First-principles data

When Cs2LiNbS4 in P-1 is calculated with r2SCAN+SOC, the r2SCAN+SOC band gap is 2.78 eV. When KNa2Sn2Br7 in Imm2, #44 is calculated with r2SCAN+SOC, the r2SCAN+SOC band gap is 1.05 eV. We ran r2SCAN+SOC on Sr3C3Te in P-6m2 and found that its r2SCAN+SOC band gap is 1.20 eV. We ran r2SCAN+SOC on LiSrAsS3 in P2_1/c, #14 and found that its r2SCAN+SOC band gap is 2.09 eV.